First-principles data

Compound, Method, GH [GPa], E_Hill [GPa], Elastic modulus C11 [GPa], Elastic modulus C12 [GPa], Elastic modulus C13 [GPa], Elastic modulus C33 [GPa], measured
rhombohedral Bi, GGA-PBE, 11.50, 30.46, 65.30, 24.69, 19.47, 28.47, "shear modulus 12 GPa (cast), Young's modulus 32 GPa (rhombohedral), C11 63.5 GPa (single crystal, 301 K, adiabatic), C12 24.88 GPa (single crystal, 298 K, adiabatic), C13 24.5 GPa (301 K), C33 38.1 GPa (301 K)"